{"formula": "3C polytype of SiC (F-43m) with tellurium substituting for 3.12% of the silicon at a dopant density of 1.5×10²¹ cm⁻³", "case": "neutral dopants in a periodic supercell, lattice constants fixed at the undoped r2SCAN values, -43m site symmetry, without SOC", "xc": "HSE06 on r2SCAN geometries", "remark": "not checked against measurements; another form is close in energy, and other methods may prefer it", "mean energy of the Te s level in the conduction band (above the valence band edge) [eV]": 4.41, "bottom of the Te s level in the conduction band (above the valence band edge) [eV]": 4.41, "top of the Te s level in the conduction band (above the valence band edge) [eV]": 4.41, "filling of the Te s level in the conduction band [%]": 0.0, "share on Te of the Te s level in the conduction band [%]": 25}